DFT results

Formula & Space group & System & Theory & Remark & Result \\
\hline
fragmentation of gaseous MoCl$_{4}$(NH$_{2}$) into MoCl$_{4}$ and NH$_{2}$⁻ upon electron capture & - & - & B2GP-PLYP-D3(BJ)//ωB97X-D3(BJ) & not checked against measurements & minimum energy thermochemically required for the reaction at 0 K 1.65 eV \\
the reaction cyclo[CCHCHCHCHCH]* + O* → cyclo[CCHCHCCHCH]* + OH* on W(110) & - & - & rev-vdW-DF2 & this method missed its lab check & activation energy relative to the separately adsorbed reactants 1.58 eV \\
HCl(ads) on N-precovered Mo(110) with an N areal density of 8.0 × 10^14 cm⁻² & - & 1.12 nm² surface supercell & rev-vdW-DF2 & this method missed its lab check on clean surfaces; an adsorbed state may be short-lived; it binds differently on the clean surface & E$_{ads}$ − E$_{ads}$(clean surface), positive if weaker 0.05 eV \\
non-crystalline InGaZnO$_{4}$ formed by cooling at 270 kelvin per picosecond & - & Ga atom (bonded to 4 O; 3.95 Å from the defect) at interstitial H (charge -1; as a hydroxyl; nearest metals Zn at 2.5 Å, In at 2.7 Å, Ga at 2.9 Å, In at 3.0 Å and In at 3.0 Å) & DFT-r2SCAN & not checked against measurements; a learned potential made the glass; it may ionize in a larger cell; metals trap two of the electrons, and in HSE06 such forms are almost never as stable as charge +1; without the cell's charged background, about 0.2 eV higher per unit of positive charge; with the core hole its sign may differ & initial-state contribution to the Ga 1s binding energy shift from the average over Ga atoms in the defect-free film -0.11 eV; Ga 1s binding energy shift in the initial-state approximation, relative to the same atom without the defect 0.11 eV \\
polar orthorhombic (space group No. 29) Hf$_{0.5}$Zr$_{0.5}$O$_{2}$ co-substituted with Al (3.12% of cation sites) and Sc (3.12% of cation sites) plus compensating O-site vacancies (1.56% of O sites) & - & cell and ions relaxed to zero stress, single Hf$_{15}$Zr$_{15}$AlScO$_{63}$ SQS cell & DFT-PBEsol & not checked against measurements & average high-frequency dielectric constant ε$_{∞}$ 5.22 \\
gaseous MoCpH(CO)⁺ & - & doublet, cation of: carbonyl(cyclopentadienyl)hydridomolybdenum & B2GP-PLYP-D3(BJ)//ωB97X-D3(BJ) & - & electronic energy of the S = 3/2 state relative to the S = 1/2 state 0.30 eV \\
aluminium & Fm$\bar{3}$m, cubic & substitutional Bi on the Al site at the 1/2⟨110⟩ edge dislocation, 1/2⟨110⟩(111) slip system, dislocation line along ⟨112⟩, one defect every 9.8 Å along the dislocation & RPBE on PBEsol geometries & the same calculation in r2SCAN missed its lab check & defect–dislocation interaction energy, with attraction counted as positive 0.87 eV \\
gaseous Se(iPr) & - & name: isopropylselenium & ωB97M-V//ωB97X-D3(BJ) & - & Se-centred 4p character of the orbital holding the additional electron in the structurally relaxed anion 95 %; root-mean-square orbital radius r$_{rms}$ of the excess electron (relaxed anion) 1.6 angstrom \\
substitutional fluorine impurity (F_O) in an amorphous oxide of In and Ga in the atomic ratio 1:5 & - & O site, first coordination shell in the undefected structure: 3 Ga at 1.85, 1.85, 1.89 Å & DFT-HSE06 & a learned potential made the glass; not checked against measurements; one site in one model; the ion has left its site, so it's more like an interstitial near a neutral vacancy & (+/-) CTL below the CBM -0.33 eV \\
non-crystalline SiCN hydrogenated to 39 at.% H (cell formula Si$_{36}$N$_{22}$C$_{28}$H$_{54}$) & - & reaction Si-C + NH3 → Si-NH2 + H-C of one molecule with one Si-C bond, attack at the Si of one SiN1C3 unit, 1.96 Å bond picked for low saddle-point energy, leaving C attached to 1 H and 3 Si at 102°, 111° and 121° to this bond & rev-vdW-DF2 on r²SCAN+rVV10 geometries & barely checked against measurements; the glass is a bond-switching model; probably about 0.2 eV too low, to judge by coupled cluster on molecules & E(TS) − E(free molecule) − E(empty glass) 0.69 eV; energy barrier relative to the most stable pre-reaction complex at the bond 1.00 eV \\
CH$_{3}$CH$_{2}$CHC adsorbed on the Al-terminated (110) surface of γ-TiAl & - & - & rev-vdW-DF2 & this method missed its lab check & formation energy relative to CH$_{4}$(g) and H$_{2}$(g) 3.09 eV \\
adsorbed HF on bare Nb(110) & - & 0.81 intact molecules per nm² & vdW-DF2 & at best metastable, as a reacted form is lower in r2SCAN+rVV10 & closest bonding distance of adsorbate F to surface Nb 2.60 angstrom \\
adsorbed SiH$_{3}$(NiPr$_{2}$) on the clean p(2×2)-reconstructed Si$_{0.5}$Ge$_{0.5}$(100) surface with buckled dimers & - & 0.82 intact molecules per nm² & RPBE-D3//r²SCAN+rVV10 & the same calculation in r2SCAN+rVV10 missed its lab check; one random arrangement of the alloy & electronic adsorption energy ΔE$_{ads}$, exothermic negative -0.83 eV \\
the reaction TiCpCl3* + H* → TiCpCl2* + HCl* on Si-terminated C49-TiSi2(021) (axes a < c < b) & - & - & harmonic transition-state theory on RPBE//rev-vdW-DF2 & only an estimate, as no saddle converged & log10(k$_{f}$/s⁻¹) at 200 °C, per site at unit coverages 4.0; log10(k$_{f}$/s⁻¹) at 300 °C, per site at unit coverages 5.6; log10(k$_{f}$/s⁻¹) at 400 °C, per site at unit coverages 6.7 \\
uncovered (0001) face of ruthenium & - & band of the C-H stretch of CH2 bonded to C and three Ru (the lower in wavenumber of 2 such; one mode per cell) at the reacting site before the step Et* + H* → C2H6 (earlier: C2H6 dissociates at a bond to H), 1.0 nm² supercell & r²SCAN+rVV10 & such values missed their lab check in r2SCAN+rVV10 & wave number (harmonic) 2307 cm⁻¹; harmonic band position after H → D exchange 1682 cm⁻¹ \\
the aqueous cleavage of the Y-O bond of YCl2(H2O)-OY(OH)2(H2O) (a cluster model of Y2O3) by F⁻ & - & 3 further explicit waters, etchant at 1 mol/L, a path on which the metal first binds the new group & LC-ωPBE-D3(BJ)/SMD//B3LYP-D4 & this method missed its lab check; includes the metal's uptake of water; the metal may hold too few waters; forms with a further bridge, which can be much lower, were left out & ΔG of the reactant complex vs. separated reactants (25 °C) -78.5 kJ/mol; ΔG‡(TS1) vs. separated reactants (Y–F formation, 25 °C) -47.3 kJ/mol; Gibbs free energy of the intermediate (bond intact, new non-water ligand on the metal) relative to the separated reactants at 25 °C -89.9 kJ/mol; Gibbs energy of the Y–O cleavage transition state (TS2) at 25 °C measured from the reactants at infinite separation -43.0 kJ/mol; relative free energy of the product complex (PC) at 25 °C, with the sum of the isolated reactants set to zero -48.1 kJ/mol \\